Calculated properties

derived from HSE06 under pressure (with r2SCAN's cells and pressures) gives Au3 K3 Sb2 in R-3m, #166 an abs(∂E_g/∂ln V) (HSE06) of 2.06 eV.